Calculated properties

According to DFT-HSE06, Pd5Al2 (space group C2/c) has a density of states within about 0.4 eV of the Fermi energy of 0.260 states/eV per atom.

According to DFT-r2SCAN, a neutral O vacancy (6-fold site) in Ba3GaO5 (space group I4/mcm) (36-atom cell) has a density of states within about 0.4 eV of the Fermi energy of 0.692 states/eV per atom.

According to BLYP, Cr$_2$PdTe$_4$ (space group I4$_1$/amd, tetragonal) has a density of states within about 0.4 eV of the Fermi energy of 0.517 states/eV per atom, a DOS spin polarization near E$_F$ of 16.78 % and a maximum spin magnetic moment on a single atom of 3.048 Bohr magnetons.

According to HISS, a neutral native In interstitial (In$_{\mathrm{i}}$) in InRuZr$_6$ (space group R$\bar{3}$, rhombohedral) (32-atom cell) has a density of states within about 0.4 eV of the Fermi energy of 0.689 states/eV per atom.

At the BLYP level, a neutral Sr vacancy in SrAu2AgZn2 (space group P-3m1) (36-atom cell) (remark: doubtful) shows a density of states within about 0.4 eV of the Fermi energy of 0.370 states/eV per atom.

According to DFT-HSE06, a neutral native Nb interstitial (Nb$_{\mathrm{i}}$) in Nb$_4$Ba$_3$KO$_{12}$ (space group P4/mmm, tetragonal) (40-atom cell) has a density of states within about 0.4 eV of the Fermi energy of 0.220 states/eV per atom.

According to DFT-r2SCAN, a neutral Hf-site vacancy (v$_{\mathrm{Hf}}$) in Ta$_2$HfV$_2$C$_5$ (space group R3m, rhombohedral) (40-atom cell) has a density of states within about 0.4 eV of the Fermi energy of 0.316 states/eV per atom.

At the DFT-r2SCAN level, a neutral Zn-site vacancy (V$_{\mathrm{Zn}}$) (12-fold site) in Zn$_5$YMg$_7$ (space group Cm, monoclinic) (26-atom cell) shows a density of states within about 0.4 eV of the Fermi energy of 0.384 states/eV per atom.

At the DFT-PBEsol level, a neutral Sn-site vacancy (V$_{\mathrm{Sn}}$) (site 1 of 4) in Sn$_7$Y$_3$ (space group Cmmm, orthorhombic) (30-atom cell) shows a density of states within about 0.4 eV of the Fermi energy of 0.396 states/eV per atom.

According to r2SCAN+D3(BJ)+SOC, BiY$_6$O$_{12}$ (space group R$\bar{3}$, rhombohedral) (remark: doubtful: a reported test of magnetic order or of stability may not show what is said of it) has a density of states within about 0.4 eV of the Fermi energy of 0.591 states/eV per atom.

According to DFT-PBEsol, a substitutional Ca impurity at the Ba site (Ca$_{\mathrm{Ba}}$) in AgBaSi (space group P2$_1$3, cubic) (1 in 8) has a density of states within about 0.4 eV of the Fermi energy of 0.499 states/eV per atom.

At the HSEsol level, Al$_6$Pd$_4$Ca (space group P$\bar{6}$m2, hexagonal) shows a density of states within about 0.4 eV of the Fermi energy of 0.287 states/eV per atom.

According to DFT (LDA), neutral Si on the P site (Si$_{\mathrm{P}}$) in La$_6$SiP$_2$S$_3$ (space group C2/m, monoclinic) (36-atom cell) has a density of states within about 0.4 eV of the Fermi energy of 0.302 states/eV per atom.

At the DFT-PBEsol level, a substitutional F impurity at the O site (F$_{\mathrm{O}}$) (next to 2 Ir and 1 Ru) in IrRuO$_4$ (space group Cmmm, orthorhombic) (1 in 16) shows a density of states within about 0.4 eV of the Fermi energy of 0.493 states/eV per atom.

According to MS1, a substitutional Ta impurity at the Ti site (Ta$_{\mathrm{Ti}}$) (14-fold site) in RuTi$_3$ (space group P4/mmm, tetragonal) (1 in 24) has a density of states within about 0.4 eV of the Fermi energy of 1.077 states/eV per atom.

At the DFT-r2SCAN level, Hf$_7$C$_3$ (space group R$\bar{3}$m, rhombohedral) shows a density of states within about 0.4 eV of the Fermi energy of 0.536 states/eV per atom.

According to DFT-PBEsol, a neutral Al-site vacancy (V$_{\mathrm{Al}}$) (site 3 of 3) in Al$_3$MoNb$_2$N$_6$ (space group P3m1, trigonal) (48-atom cell) has a density of states within about 0.4 eV of the Fermi energy of 0.465 states/eV per atom.

According to r2SCAN+SOC, Nb substituting for Ta in TaSn3SSe7 (space group P3m1) (1 in 4) has a density of states within about 0.4 eV of the Fermi energy of 0.200 states/eV per atom.

At the r2SCAN+SOC level, a neutral Rh-site vacancy (V$_{\mathrm{Rh}}$) in PtRhRuNb (space group Pmmm, orthorhombic) (32-atom cell) shows a density of states within about 0.4 eV of the Fermi energy of 0.625 states/eV per atom.

According to MGGAC, a neutral native As interstitial (As$_{\mathrm{i}}$) in MoTa$_3$AsP$_3$ (space group Amm2, orthorhombic) (24-atom cell) (remark: doubtful: the average over energy may be far from the value at the Fermi level itself, and can even change the other way) has a density of states within about 0.4 eV of the Fermi energy of 0.364 states/eV per atom.

According to rev-vdW-DF2, a substitutional Ca impurity at the Sr site (Ca$_{\mathrm{Sr}}$) (site 1 of 2) in ordered Sr$_4$As$_{0.5}$P$_{2.5}$ (space group I$\bar{4}$, tetragonal) (12.5% Ca) has a density of states within about 0.4 eV of the Fermi energy of 0.856 states/eV per atom.

According to DFT-HSE06, neutral Y on the Sc site (Y$_{\mathrm{Sc}}$) in ScYMg$_{14}$ (space group P4/mmm, tetragonal) (64-atom cell) has a density of states within about 0.4 eV of the Fermi energy of 0.414 states/eV per atom.

At the r2SCAN+rVV10 level, a neutral Pt vacancy (site 3 of 5) in MnPt14Pd (space group P4/mmm) (32-atom cell) shows a density of states within about 0.4 eV of the Fermi energy of 1.242 states/eV per atom, a DOS spin polarization near E$_F$ of 5.23 %, a total spin magnetic moment of the cell of 9.479 Bohr magnetons and a maximum spin magnetic moment on a single atom of 4.178 Bohr magnetons.

According to mTASK, a substitutional Sb impurity at the Si site (Sb$_{\mathrm{Si}}$) (site 2 of 3) in Fe$_{11}$Si$_5$ (space group Pm$\bar{3}$m, cubic) (20% Sb) has a density of states within about 0.4 eV of the Fermi energy of 0.522 states/eV per atom, a DOS spin polarization near E$_F$ of -46.13 %, a total spin magnetic moment of the cell of 26.71 Bohr magnetons and a maximum spin magnetic moment on a single atom of 2.876 Bohr magnetons.